First-principles data

[DFT-PBEsol] Cu3Mg2P in P63/mmc, No. 194: near-Fermi-level density of states (DOS, window half-width ≈ 0.4 eV) = 0.221 states/eV per atom, shear modulus (VRH average) = 56.90 GPa, Hill Young's modulus E_H = 145.0 GPa, stiffness matrix element C11 = 181.1 GPa, stiffness matrix element C12 = 77.22 GPa, stiffness matrix element C13 = 57.50 GPa
[DFT-r2SCAN] AlZnLa in C2/m, No. 12: lattice parameter a = 10.73 Å, b = 4.665 Å, unit cell dimension c = 7.680 Å, crystal density = 5.550 g/cm3, average nearest-neighbor distance ⟨d_NN⟩ = 2.822 Å, lattice parameter β (conventional cell) = 134.0 °
[MS1] Bi2Rh2Y in Pmmn, No. 59, neutral point defect v_Bi (10-fold site), supercell size: 30 atoms, reference: pure elements (remark: doubtful: it includes the strain energy of another functional's geometry): formation energy = 1.4 eV
[r2SCAN+D3(BJ)-ATM] Bi3Sc2SbTe9 in P1, No. 1, neutral point defect v_Bi (site 1 of 3), supercell size: 30 atoms, reference: pure elements: formation energy = 2.1 eV